Calculated properties

Al5N4As (R-3m, rhombohedral) was studied in PBEsol, where its incompressibility equals 164 GPa.

Within PET-MAD-S 1.6 (machine-learned potential), Y5TiZn6 (Immm, orthorhombic) is found to have an incompressibility of 63 GPa.

Nb2GaAl3 (R-3m) was studied in BEEF-vdW, where its incompressibility equals 141 GPa.

Nb4CrOsB4 (P4/m, tetragonal) was studied in MACE-MPA-0 (machine-learned potential), where its incompressibility equals 314 GPa.

Within PET-OMat-S (machine-learned potential), Ni3Cu5 (P4mm, tetragonal) is found to have an incompressibility of 165 GPa.

YTaN2O (P4mm) (at 10 GPa) was studied in MACE-MPA-0 (machine-learned potential), where its incompressibility equals 155 GPa.

Zr2TaC2 (C2/c) was studied in PBEsol, where its incompressibility equals 193 GPa.

Within PET-OMat-S (machine-learned potential), YPd2Al3 (P6/mmm, hexagonal) (cell parameters taken from UPd2Al3) is found to have an incompressibility of 114 GPa.

BaAgAl2 (R-3m) was studied in HSE06, where its incompressibility equals 42 GPa.

Al2Te3 (Imm2, orthorhombic) was studied in PBEsol, where its incompressibility equals 26 GPa.

Within PBEsol, MgAt2 (I-42d, tetragonal) is found to have an incompressibility of 8 GPa.

Cs2Rb2HgSb2 (R-3m) (on the lattice of Cs2K2HgSb2) was studied in PBEsol, where its incompressibility equals 14 GPa.

Within N12, cubic UNi2Sn is found to have an incompressibility of 148 GPa.

Within MACE-MPA-0 (machine-learned potential), Na2CuAsO4 (P1, triclinic) (remark: doubtful) is found to have an incompressibility of 64 GPa.

ScPd2Ga4 (R-3m, rhombohedral) was studied in MACE-MPA-0 (machine-learned potential), where its incompressibility equals 91 GPa.

Within PBEsol, Zn4GeSb3 (Pm-3m, cubic) (cell parameters taken from Au4GeSb3) is found to have an incompressibility of 53 GPa.

MgMnCuPt (F-43m, cubic) was studied in HSE06 (remark: not the ground state), where its incompressibility equals 107 GPa.

Within HSE06, VPO5 (P4/nmm, tetragonal) (P4/n before relaxation) (remark: doubtful: it relaxed to a cell whose proportions differ from the given one's by over 8%) is found to have an incompressibility of 47 GPa.

CuFeBr2I2 (C2, monoclinic) was studied in MACE-MPA-0 (machine-learned potential), where its incompressibility equals 5 GPa.

Pd5GaP (P4/mmm, tetragonal) was studied in HSE06, where its incompressibility equals 179 GPa.

Within SevenNet-l3i5 (machine-learned potential), Zr2TiCo3Cu6 (Cmcm, orthorhombic) is found to have an incompressibility of 155 GPa.

Within optPBE-vdW, 1T-PdSe2 is found to have an incompressibility of 54 GPa.

Mn5HgS4Se2 (P3m1, trigonal) was studied in SevenNet-0 (machine-learned potential), where its incompressibility equals 51 GPa.

RhAgIr6 (P4/mmm, tetragonal) was studied in PET-OMat-S (machine-learned potential), where its incompressibility equals 286 GPa.

Within r2SCAN, MgScSi6 (P4/mmm, tetragonal) is found to have an incompressibility of 84 GPa.

CaMnF6 (R-3, rhombohedral) was studied in r2SCAN, where its incompressibility equals 20 GPa.

CaAg2Se2 (P-3m1, trigonal) was studied in PET-OMAD-S (machine-learned potential), where its incompressibility equals 57 GPa.

Within PBEsol, Ba3Mo2O9 (R-3m, rhombohedral) is found to have an incompressibility of 107 GPa.

Within PET-OMat-S (machine-learned potential), Ta4VW5 (P4/mmm) is found to have an incompressibility of 238 GPa.

Within EAM (force field), Fe2CoPt3 (P2/m) is found to have an incompressibility of 220 GPa.

Within PET-MAD-S 1.6 (machine-learned potential), TaNb4W5 (P4/mmm, tetragonal) is found to have an incompressibility of 166 GPa.

Within MACE-MPA-0 (machine-learned potential), MgMn3SeTe3 (Amm2, orthorhombic) (remark: not the ground state) is found to have an incompressibility of 38 GPa.